According to r2SCAN+rVV10, an individual B atom on a defect-free, free-standing trigonal prismatic (1H) WS<sub>2</sub> monolayer (at the transition state for passing through) (remark: bonds of the sheet break open) has a harmonic wavenumber of the guest with the sheet held still (highest mode) of 821 cm-1, a harmonic wavenumber of the guest with the sheet held still (2nd highest mode) of 684 cm-1 and a harmonic wavenumber of the guest with the sheet held still (3rd highest mode) of 424 cm-1.